Calculated properties

[GFN1-xTB (tight binding)] Nb3S2 (space group I4/mmm) (remark: doubtful: it relaxed to a cell whose proportions differ from the given one's by over 8%): electronic density of states near the Fermi level (within about 0.4 eV) = 1.853 states/eV per atom
[OFR2] Sc4Se3Te (space group Pmmm), neutral antisite selenium on the tellurium sublattice, 32-atom cell: electronic density of states near the Fermi level (within about 0.4 eV) = 0.669 states/eV per atom
[HSE06] Au3NbZr4 (space group P4/mmm): electronic density of states near the Fermi level (within about 0.4 eV) = 0.793 states/eV per atom
[PBEsol] CoYb3 (space group Pnma): electronic density of states near the Fermi level (within about 0.4 eV) = 8.780 states/eV per atom
[PBEsol] CoHfNbSi2 (space group C2/m), substitutional germanium impurity at the silicon site (next to 3 Co, 4 Hf, 1 Nb and 1 Si), 1 in 12: electronic density of states near the Fermi level (within about 0.4 eV) = 0.599 states/eV per atom
[r2SCAN+SOC] Y8AuGe5 (space group I-4): electronic density of states near the Fermi level (within about 0.4 eV) = 0.456 states/eV per atom
[r²SCAN] GdNi2 (space group Fd-3m): electronic density of states near the Fermi level (within about 0.4 eV) = 0.598 states/eV per atom, near-E_F spin polarization = 17.91 %, maximum local spin moment = 6.893 μB
[PBEsol] Sc5Ag4Al (space group P4/mmm), neutral Ag vacancy (14-fold site), 40-atom cell: electronic density of states near the Fermi level (within about 0.4 eV) = 0.960 states/eV per atom
[HISS] Hf5Zr2C3N4 (space group Cm), Se substituting for N (site 3 of 4), 1 in 12: electronic density of states near the Fermi level (within about 0.4 eV) = 0.199 states/eV per atom
[r²SCAN] IrO2 (iridium oxide) (space group Pa-3): electronic density of states near the Fermi level (within about 0.4 eV) = 0.616 states/eV per atom
[HSEsol] CuInPd2Sc4 (space group R-3m), neutral antisite indium on the palladium sublattice, 32-atom cell: electronic density of states near the Fermi level (within about 0.4 eV) = 0.495 states/eV per atom
[HSE03] Ba3KNb4O12 (space group P4/mmm), substitutional carbon impurity at the oxygen site (site 3 of 3), 1 in 24: electronic density of states near the Fermi level (within about 0.4 eV) = 0.168 states/eV per atom
[MS-B86bl] C5Ta2Zr4 (space group C2/m), substitutional germanium impurity at the carbon site (site 2 of 3), 1 in 15: electronic density of states near the Fermi level (within about 0.4 eV) = 0.294 states/eV per atom
[PBEsol] CsCl-type InRh (space group Pm-3m): electronic density of states near the Fermi level (within about 0.4 eV) = 0.508 states/eV per atom
[HSE06] HfPt4ScSi2 (space group Amm2): electronic density of states near the Fermi level (within about 0.4 eV) = 0.232 states/eV per atom
[OFR2] hexagonal titanium diboride, substitutional ruthenium impurity at the titanium site, 1 in 8: electronic density of states near the Fermi level (within about 0.4 eV) = 0.252 states/eV per atom